Compound  Space group  System  Theory  Remark  Result
As1 Ba4 O1 P1  Cmcm  -  r²SCAN+rVV10  -  mean Bader charge (Ba) 1.34 e; mean Bader charge (As) -1.92 e; mean Bader charge (P) -1.95 e; mean Bader charge (O) -1.48 e
LaIBr2  Cmcm  -  r²SCAN+rVV10  -  mean electron effective mass 1.30 electron masses
S1 Si2 Te3  Cm  -  r²SCAN+rVV10  -  gap slope with pressure -310 meV/GPa; calculated gap slope with log volume 3.16 eV; calculated least direct gap slope with log volume 2.06 eV; hydrostatic bulk modulus 10.2 GPa
Cu2 Gd1 Si2  I4/mmm  -  r2SCAN  -  bulk modulus 123 GPa
Mg1 Pd1 Rh2 Sc4  R3̄m  -  r2SCAN  metallic, and in good metals electrons carry most of the heat  bulk over shear modulus 2.86; longitudinal sound speed 5.21 km/s; transverse sound speed 2.54 km/s; mean sound speed 2.86 km/s; Debye temperature 324 K; minimum lattice thermal conductivity 0.83 W/(m K)
Ag9 Ga1 Zn2  P4/mmm  -  r2SCAN  -  states at the Fermi level 0.28 per eV per atom
Al1 Cs1 Te3  P2₁/c  -  r²SCAN+rVV10  -  bulk modulus 13 GPa
Fe1 H5 Lu1  Cmcm  -  HSE06  -  calculated band gap 3.23 eV
Cu2 F6 Pb1  C2/m  -  r²SCAN+U  -  electrons per atom (filled shells, F 2p) 5.7; band centre from the valence band top (filled shells, F 2p) -3.23 eV
Ga1 La3 Ru1  Pnma  Mössbauer signal from 99Ru nuclei  r2SCAN  -  isomer shift against Ru metal (Ru) 0.10 mm/s; quadrupole coupling (Ru) 1.09 mm/s; field gradient Vzz (Ru) 14.0 ×10²¹ V/m²; field gradient's asymmetry (Ru) 1
Ge4 La2 Pd3 Si1  P4̄m2  -  r2SCAN  -  reflectance (450 nm) 50 %; reflectance (550 nm) 54 %; reflectance (633 nm) 54 %; reflectance (650 nm) 55 %
Bi1 F6 K2 Na1  P2₁/c  -  r2SCAN  -  formation energy -2.84 eV per atom
Cu2 Hf1 Rh1  I4/mmm  -  r2SCAN  -  states at the Fermi level per eV per atom of its element (Hf 5d) 0.39; states at the Fermi level per eV per atom of its element (Rh 4d) 0.19; states at the Fermi level per eV per atom of its element (Cu 3d) 0.086
Ga1 Hf1 Ni1 Ru1  F4̄3m  -  r2SCAN  -  states at the Fermi level per eV per atom of its element (Hf 5d) 0.44; states at the Fermi level per eV per atom of its element (Ni 3d) 0.81; states at the Fermi level per eV per atom of its element (Ru 4d) 0.61; states at the Fermi level per eV per atom of its element (Ga 4s) 0.020; states at the Fermi level per eV per atom of its element (Ga 4p) 0.30
Ba3 Ge4 Zn2  C2/m  -  r2SCAN  metallic, and in good metals electrons carry most of the heat  bulk over shear modulus 1.32; longitudinal sound speed 4.12 km/s; transverse sound speed 2.53 km/s; mean sound speed 2.80 km/s; Debye temperature 276 K; minimum lattice thermal conductivity 0.56 W/(m K)
Bi2 Fe1 Ga1 O6  P2₁/c  -  r²SCAN+U  -  sizes of spin moments (with spin-orbit coupling, Fe) 4.00 μB